Simulation summary

Vanadium on the Sn site in stannite SnCdCu2S4 (1 in 4) was studied in MS1, where its calculated max. energy gap near EF equals 0.285 eV and its calculated energy of the lowest unoccupied state relative to the highest occupied state equals 0.134 eV. Measurements on undoped SnCdCu2S4 (I-42m) find an optical gap of 1.37 eV.